When NaRhSe2 (No. 166) is calculated with PBEsol+DMFT, the maximum long-time d-shell magnetic moment in the paramagnetic phase is 0.016 μ_B and the highest instantaneous on-site magnetic moment of the d electrons is 1.162 μ_B.

When a Mo-for-Cr substitution (Mo_Cr) in SrMnCr2O8 (No. 147) (substitution level 1/6) is calculated with PBEsol+DMFT (remark: not the ground state), the maximum long-time d-shell magnetic moment in the paramagnetic phase is 4.662 μ_B and the highest instantaneous on-site magnetic moment of the d electrons is 4.700 μ_B.

When Co5NiAl2 (Amm2) is calculated with PBEsol+DMFT, the maximum long-time d-shell magnetic moment in the paramagnetic phase is 0.578 μ_B, the highest instantaneous on-site magnetic moment of the d electrons is 1.506 μ_B and the quasiparticle mass enhancement is 1.869.

We ran PBEsol+DMFT on the neutral Cu vacancy (V_Cu) (site 3 of 3) in popovite (Cu5As2O10) (34-atom simulation cell) and found that its maximum long-time d-shell magnetic moment in the paramagnetic phase is 0.970 μ_B and its highest instantaneous on-site magnetic moment of the d electrons is 1.000 μ_B.

We ran PBEsol+DMFT on the (101) BaFe2Si2 surface (No. 139) (11.4 Å thick) (remark: doubtful: the result may owe much to the strain of another method's geometry) and found that its maximum long-time d-shell magnetic moment in the paramagnetic phase is 1.663 μ_B and its highest instantaneous on-site magnetic moment of the d electrons is 2.150 μ_B.

We ran PBEsol+DMFT on HfCrPt6 (No. 123) and found that its maximum long-time d-shell magnetic moment in the paramagnetic phase is 3.758 μ_B and its highest instantaneous on-site magnetic moment of the d electrons is 3.946 μ_B.

We ran PBEsol+DMFT on the (11-20) Rh2CoAl surface (No. 156) (6.7 Å thick) and found that its maximum long-time d-shell magnetic moment in the paramagnetic phase is 1.339 μ_B, its highest instantaneous on-site magnetic moment of the d electrons is 1.770 μ_B and its quasiparticle mass enhancement is 2.272.

When Fe substituting for Se (site 1 of 2) in beta-SeO2 (Pmc21) (12.5% Fe) is calculated with PBEsol+DMFT, the maximum long-time d-shell magnetic moment in the paramagnetic phase is 3.974 μ_B and the highest instantaneous on-site magnetic moment of the d electrons is 4.082 μ_B.